Computed values

Within PBE, HfZrO4 (Pc, no. 7) is found to have a mh* (harmonic average over directions) of 1.931 m0.
Within PBE, CaSnO2 (R3m, no. 160) (in the BaSnO2 lattice) is found to have a calculated band gap of 1.0 eV.
HfTiO4 (P-4m2) (at 9 GPa) was studied in r2SCAN, where its volume per atom equals 10 Å³ per atom.
ZrS2 (P-3m1, no. 164) was studied in TASK, where its mh* (harmonic average over directions) equals 0.699 m0.